First-principles data

## native cobalt oxide, modelled as wurtzite CoO(0001) with 5.7 bridging OH/nm², reaction [C2H3O2]* + Hf(NMe2)4 → NMe2* + [C2H3O2]Hf(NMe2)3* (Hf(NMe2)4 = tetrakis(dimethylamido)hafnium) at a full inhibitor layer of acetic acid (bound by AcOH + OH* → C2H3O2* + H2O; 5.7 per nm²), slab cell with a surface area of 1.40 nm²
optB88-vdW//r2SCAN+rVV10 results
remark: not checked against measurements; an unconfirmed saddle; this method nearly closes the oxide's gap
transition-state energy (relative to the separated reactants): 0.78 eV
activation barrier (from the adsorbed state): 1.52 eV

## hexafluorobutadiene adsorbed on fluorinated monoclinic HfO2(001), with 7.6 bridging F per nm², coverage 0.95 per nm², intact
rev-vdW-DF2//r2SCAN+rVV10 results
remark: not checked against measurements; one of several forms of this termination; the surface is metastable, as it has a lower form; at best metastable, as a reacted form is lower in r2SCAN+rVV10
adsorption energy (negative if bound): -0.34 eV

## isolated neutral V–Fe diatomic system, most stable electronic state found
scalar-relativistic r2SCAN results
highest occupied orbital energy (0.2 Å apart): -4.40 eV
highest occupied orbital energy (0.25 Å apart): -5.01 eV
highest occupied orbital energy (0.3 Å apart): -5.56 eV
highest occupied orbital energy (0.35 Å apart): -6.18 eV
highest occupied orbital energy (0.4 Å apart): -5.72 eV
highest occupied orbital energy (0.45 Å apart): -4.34 eV

## gas-phase ion-pair formation e⁻ + InMe2(OiPr) → InMe(OiPr)⁺ + CH3⁻ + e⁻
ωB97M-V//ωB97X-D3(BJ) results
remark: not checked against measurements
thermochemical threshold energy at 0 K: 8.97 eV

## InN, As_{N} defect
r2SCAN with HSE06 band edges results
remark: an unsure finite-size correction; not converged with the cell's size; this method missed its lab check
transition level above valence band (+1/0): 0.47 eV
transition level below conduction band (+1/0): 0.21 eV

## interstitial H near the interface of SiO2 on Si(001) (model 2), 7.3 Å into the Si from interface 1, bonded to 2 Si at charge +1, bonded to 1 Si at charge -1
HISS results
remark: one site in one model; a metastable level in HSE06; the same calculation in HSE06 missed its lab check
transition level above valence band of Si (+1/0): 1.21 eV

## adsorbed Al(C2H5)2(CH3) on Al-terminated Al3Ta(110)
detailed balance with unit sticking on optB88-vdW//rev-vdW-DF2 results
remark: the same calculation in rev-vdW-DF2 missed its lab check on binding energies
log10 of the desorption rate constant in s⁻¹ (200 °C): 6.5
log10 of the desorption rate constant in s⁻¹ (300 °C): 8.7
log10 of the desorption rate constant in s⁻¹ (400 °C): 10.3

## the reaction Rh(CH2CHCH2)(CH2CCH2)* → Rh(CH2CHCH2)* + CH2CCH2* on Si-terminated MnP-type RhSi(011) (axes b < a < c)
rev-vdW-DF2 results
remark: this method missed its lab check
activation barrier from the adsorbed reactant: 0.93 eV

## a-InGaZnO4 model prepared by cooling at 270 K/ps, O atom (bonded to 2 Ga and 1 Zn at 1.85 to 1.94 Å), no defects, quench #6
HSE06 on r2SCAN geometries results
remark: such values missed their lab check; a learned potential made the glass
quadrupole coupling C_Q of ¹⁷O: 5.19 MHz

## disordered RuO2 layer on Ru(0001), with 3.8 OH per nm² (a model of ruthenium's native oxide), tetrakis(dimethylamido)hafnium adsorbed on a full inhibitor layer of acetic acid (bound by AcOH + OH* → C2H3O2* + H2O; 3.8 per nm²), less one molecule per cell,, 1.57 nm² cell, gas at 10 Pa
transition-state theory on r2SCAN+rVV10 results
remark: not checked against measurements; a better pose may have been missed; one patch of a glass that a learned potential made; the reference layer relaxed to a lower form; with estimated vibrations
log10 of the equilibrium fractional coverage by the intact molecule, ignoring reactions (250 °C): -5.4

## host O atom near the interface of a-HfO2 on a-InGa3Zn2O8, 1.4 Å into the amorphous InGa3Zn2O8 from interface 1, total charge +1, reaction: O-H → H on another O, sought towards the channel's middle
DFT (r2SCAN) results
remark: one path at one site in one model; an end point may not be fully relaxed; not checked against measurements
forward barrier: 0.04 eV

## gas-phase dissociative ionization e⁻ + ZnMe(O2CH) → Zn(O2CH) + CH3⁺ + 2 e⁻
B2GP-PLYP-D3(BJ)//ωB97X-D3(BJ) results
remark: not checked against measurements
thermochemical threshold energy at 0 K: 12.83 eV

## gas-phase reaction ZrF4(NH3) → ZrF4 + NH3
a collision-limit estimate on PBE0-D3(BJ) results
remark: not checked against measurements
log10 of an upper bound on the high-pressure rate constant in s⁻¹ (200 °C): 6.8
log10 of an upper bound on the high-pressure rate constant in s⁻¹ (300 °C): 8.5
log10 of an upper bound on the high-pressure rate constant in s⁻¹ (400 °C): 9.7

## the aqueous cleavage of the Ge-Ge bond of Ge(GeH3)(OH)2-GeH3 (a cluster model of germanium) by HF2⁻, 3 further explicit waters, etchant at 1 mol/L, associative path
r2SCAN-D4/SMD//B3LYP-D4 results
remark: this method missed its lab check
Gibbs energy of the reactant complex relative to the separated reactants (25 °C): 12.1 kJ/mol
Gibbs energy of the first transition state relative to the separated reactants (Ge-F forms, 25 °C): 44.5 kJ/mol
Gibbs energy of the intermediate relative to the separated reactants (adduct, 25 °C): 37.0 kJ/mol
Gibbs energy of the second transition state relative to the separated reactants (Ge-Ge breaks and H transfer, 25 °C): 125.0 kJ/mol
Gibbs energy of the product complex relative to the separated reactants (25 °C): -5.2 kJ/mol

## gas-phase dissociation RuMe3 → RuMe2 + CH3
ωB97M-V//ωB97X-D3(BJ) results
remark: not checked against measurements
bond dissociation energy at 0 K: 2.40 eV

## Si(100)-(2×1), with one Cl on each dimer atom, etch step (*Si)2SiCl2 → the surface without it + SiCl2(g) (SiCl2 leaving; once the site has reacted with 1 HCl), 1.18 nm² cell
HSE06-D3(BJ)//r2SCAN+rVV10 results
remark: r2SCAN+rVV10 missed its lab check on barriers; includes the strain of a crowded layer
activation barrier: 2.46 eV
reverse barrier (from the adsorbed products): 0.12 eV
overall barrier (largest rise from any state to a later one, desorption included): 3.13 eV